First-principles data

RPBE//rev-vdW-DF2 run on the reaction CH3OH* → CH3O* + H* on Ru(0001) precovered with 1.9 (EtCp) per nm², 1.59 nm² cell (remark: it binds differently on the clean surface; the clean surface's cell may differ in width) finished: change in transition-state energy from the clean surface, with both energies relative to the gas = 0.41 eV
r2SCAN+rVV10//rev-vdW-DF2 run on MoO₂Cl₂* + H* → MoO₂Cl* + HCl* on Mo(110) (5.3 H/nm² precoverage), 1.12 nm² cell (remark: the same calculation in rev-vdW-DF2 missed its lab check on clean surfaces' barriers; only an estimate, as no saddle converged; the clean surface's value is doubtful) finished: change in transition-state energy from the clean surface, with both energies relative to the gas = 0.40 eV
r2SCAN+rVV10//rev-vdW-DF2 run on dissociation of adsorbed SiHCl₃ into adsorbed SiCl₃ and H on the Si-terminated (111) surface of C54-phase TiSi₂ with 8.8 preadsorbed Si atoms per nm², 1.36 nm² cell (remark: the same calculation in rev-vdW-DF2 missed its lab check on clean surfaces' barriers; the clean surface's value is doubtful; it binds differently on the clean surface) finished: change in transition-state energy from the clean surface, with both energies relative to the gas = 0.95 eV
RPBE//rev-vdW-DF2 run on CH₂* → CH* + H* on Ir(111) precovered with 3.9 C/nm², 1.03 nm² cell (remark: the search may have missed a lower arrangement of the layer; the clean surface's value is doubtful) finished: change in transition-state energy from the clean surface, with both energies relative to the gas = 0.31 eV
optB88-vdW//rev-vdW-DF2 run on the reaction HCl* → Cl* + H* on Al/Sc-terminated Al3Sc(111) precovered with 8.6 Cl per nm², 1.16 nm² cell (remark: the same calculation in rev-vdW-DF2 missed its lab check on clean surfaces' barriers; the clean surface's value is doubtful; it binds differently on the clean surface) finished: change in transition-state energy from the clean surface, with both energies relative to the gas = 0.52 eV
optB88-vdW//rev-vdW-DF2 run on MoO₂Cl₂* → MoOCl₂* + O* on Si-terminated tetragonal MoSi₂(112) with 7.3 O/nm² preadsorbed, 1.24 nm² cell (remark: the same calculation in rev-vdW-DF2 missed its lab check on clean surfaces' barriers; the layer has a lower arrangement that the search missed; the surface itself rearranges; may include a further rebuilding of the surface; only an estimate, as no saddle converged; the clean surface's value is doubtful) finished: change in transition-state energy from the clean surface, with both energies relative to the gas = -0.75 eV
optB88-vdW//rev-vdW-DF2 run on reaction Ni(CH2CHCH2)(Cp)* → Ni(cyclo[CCHCHCHCH])(CH2CHCH2)* + H* on Si-terminated NiSi2(111) precovered with 5.2 I per nm², 1.15 nm² cell (remark: the same calculation in rev-vdW-DF2 missed its lab check on clean surfaces' barriers; the surface itself rearranges; DFT didn't follow the whole path; it binds differently on the clean surface) finished: change in transition-state energy from the clean surface, with both energies relative to the gas = 1.88 eV
r2SCAN+rVV10//rev-vdW-DF2 run on the reaction Co(CH2CHCH2)* → Co(CH2CHCH)* + H* on Co/Si-terminated CoSi(100) precovered with 15.4 Si per nm², 1.17 nm² cell (remark: the same calculation in rev-vdW-DF2 missed its lab check on clean surfaces' barriers; the surface itself rearranges; the barrier may be too low, as DFT didn't follow the whole path; the slab's lower magnetic state isn't used) finished: change in transition-state energy from the clean surface, with both energies relative to the gas = -0.30 eV
r2SCAN+rVV10//rev-vdW-DF2 run on *CH₃OH → *CH₃O + *H on CH₂CHCH₂*-precovered Rh(111), 3.0 CH₂CHCH₂* nm⁻², 1.01 nm² cell (remark: the same calculation in rev-vdW-DF2 missed its lab check on clean surfaces' barriers; the slab's lower magnetic state isn't used; it binds differently on the clean surface) finished: change in transition-state energy from the clean surface, with both energies relative to the gas = -0.01 eV
RPBE//rev-vdW-DF2 run on reaction Ni(CH2CHCH2)(Cp)* → Ni(Cp)* + CH2CHCH2* on Al/Ni-terminated NiAl(110) precovered with 2.1 CH2CHCH2 per nm², 0.94 nm² cell (remark: DFT didn't follow the whole path; the clean surface's value is doubtful) finished: change in transition-state energy from the clean surface, with both energies relative to the gas = -0.13 eV
r2SCAN+rVV10//rev-vdW-DF2 run on reaction SiH2Cl2* → SiH2Cl* + Cl* on Ni/Si-terminated NiSi(111) precovered with 1.9 acac per nm², 1.54 nm² cell, acac: acetylacetonate (remark: the same calculation in rev-vdW-DF2 missed its lab check on clean surfaces' barriers; it binds differently on the clean surface; the clean surface's cell may differ in width; the clean surface's value is doubtful) finished: change in transition-state energy from the clean surface, with both energies relative to the gas = -0.37 eV
optB88-vdW//rev-vdW-DF2 run on the reaction Co(CO)3(NO)* → Co(CO)2(NO)* + CO* on Si-terminated CoSi2(111) precovered with 16.1 Si per nm², 1.12 nm² cell (remark: the same calculation in rev-vdW-DF2 missed its lab check on clean surfaces' barriers; it binds differently on the clean surface; the clean surface's value is doubtful) finished: change in transition-state energy from the clean surface, with both energies relative to the gas = 0.06 eV